DFT results

Q: What does harmonic transition-state theory on RPBE//rev-vdW-DF2 give for the reaction Ta(CH3O)2* → Ta(CH3O)* + CH3O* on Al-terminated Al3Ta(110) (remark: the saddle has no imaginary mode on a rigid slab; an earlier saddle may be higher)?
A: The log10 of the forward rate constant in s⁻¹ at 200 °C is 4.4, the log10 of the forward rate constant in s⁻¹ at 300 °C is 5.8, the log10 of the forward rate constant in s⁻¹ at 400 °C is 6.8 and the log10 of the backward rate constant in site⁻¹ s⁻¹ at 300 °C and unit coverages is 5.3.

Q: What does harmonic transition-state theory on optB88-vdW//rev-vdW-DF2 give for the reaction RuO(dmbd)* → Ru(dmbd)* + O* on Ru(0001) (dmbd: 2,3-dimethylbutadiene) (remark: the same calculation in rev-vdW-DF2 missed its lab check on barriers)?
A: The log10 of the forward rate constant in s⁻¹ at 200 °C is 11.2, the log10 of the forward rate constant in s⁻¹ at 300 °C is 11.4, the log10 of the forward rate constant in s⁻¹ at 400 °C is 11.5 and the log10 of the backward rate constant in site⁻¹ s⁻¹ at 300 °C and unit coverages is 6.4.

Q: What does harmonic transition-state theory on optB88-vdW//rev-vdW-DF2 give for H₂O* decomposition to OH* + H* on the Si termination of C49-TiSi₂(021) in the a < c < b cell setting (remark: the same calculation in rev-vdW-DF2 missed its lab check on barriers; the surface itself rearranges)?
A: The log10 of the forward rate constant in s⁻¹ at 200 °C is 11.8, the log10 of the forward rate constant in s⁻¹ at 300 °C is 11.8, the log10 of the forward rate constant in s⁻¹ at 400 °C is 11.8, the log10 of the backward rate constant in site⁻¹ s⁻¹ at 300 °C and unit coverages is 0.1 and the common logarithm of the reaction probability per molecule striking the surface from the gas at 300 °C is -0.5.

Task: estimate the harmonic transition-state theory on optB88-vdW//rev-vdW-DF2 result for the reaction CH2C(O)CHC(C)O* + O* → CHC(O)CHC(C)O* + OH* on Rh(211) (remark: the same calculation in rev-vdW-DF2 missed its lab check on barriers).
Answer: common logarithm of the rate constant of the forward reaction in s⁻¹ per site, at 200 °C and unit coverages -4.9, common logarithm of the rate constant of the forward reaction in s⁻¹ per site, at 300 °C and unit coverages -1.8, common logarithm of the rate constant of the forward reaction in s⁻¹ per site, at 400 °C and unit coverages 0.4 and log10 of the backward rate constant in site⁻¹ s⁻¹ at 300 °C and unit coverages -0.7

Task: estimate the harmonic transition-state theory on RPBE//rev-vdW-DF2 result for the dissociation of adsorbed RuCl₂(CO)₃ into adsorbed RuCl₂(CO)₂ and CO on the Al-terminated RuAl(100) surface (remark: it probably has a faster way to split).
Answer: log10 of the forward rate constant in s⁻¹ at 200 °C 0.4, log10 of the forward rate constant in s⁻¹ at 300 °C 2.4, log10 of the forward rate constant in s⁻¹ at 400 °C 3.7, log10 of the backward rate constant in site⁻¹ s⁻¹ at 300 °C and unit coverages 3.5 and common logarithm of the reaction probability per molecule striking the surface from the gas at 300 °C 0.0

Q: What does harmonic transition-state theory on r²SCAN+rVV10//rev-vdW-DF2 give for the reaction MoO(acac)2(OH)* + H* → MoO(acac)2* + H2O* on Mo(321) (acac: acetylacetonate) (remark: the same calculation in rev-vdW-DF2 missed its lab check on barriers; a lower path, on which other bonds change too, may exist; only an estimate, as no saddle converged)?
A: The common logarithm of the rate constant of the forward reaction in s⁻¹ per site, at 200 °C and unit coverages is -18.9, the common logarithm of the rate constant of the forward reaction in s⁻¹ per site, at 300 °C and unit coverages is -13.1, the common logarithm of the rate constant of the forward reaction in s⁻¹ per site, at 400 °C and unit coverages is -9.0 and the log10 of the backward rate constant in site⁻¹ s⁻¹ at 300 °C and unit coverages is -4.8.

Q: What does harmonic transition-state theory on optB88-vdW//rev-vdW-DF2 give for the reaction CNH2* → CNH* + H* on Si-terminated TaSi2(10-12) (remark: the same calculation in rev-vdW-DF2 missed its lab check on barriers; the surface itself rearranges)?
A: The log10 of the forward rate constant in s⁻¹ at 200 °C is 4.7, the log10 of the forward rate constant in s⁻¹ at 300 °C is 6.3, the log10 of the forward rate constant in s⁻¹ at 400 °C is 7.4 and the log10 of the backward rate constant in site⁻¹ s⁻¹ at 300 °C and unit coverages is 3.6.

Q: What does harmonic transition-state theory on optB88-vdW//rev-vdW-DF2 give for the reaction IrO(hfac)* → IrO* + hfac* on Ir(211) (hfac: hexafluoroacetylacetonate) (remark: the same calculation in rev-vdW-DF2 missed its lab check on barriers; the saddle is mainly another motion than the bond's breaking)?
A: The log10 of the forward rate constant in s⁻¹ at 200 °C is 7.3, the log10 of the forward rate constant in s⁻¹ at 300 °C is 8.3, the log10 of the forward rate constant in s⁻¹ at 400 °C is 9.0 and the log10 of the backward rate constant in site⁻¹ s⁻¹ at 300 °C and unit coverages is 2.6.